K₂CuPCl₆ in Fm-3m, cubic
functional: PBEsol
density ρ: 2.811 g/cc
nearest-neighbor distance averaged over all atoms: 2.617 Å
lattice constant a: 9.693 Å
mean bond length between the P site and its 6 nearest neighbours: 2.412 Å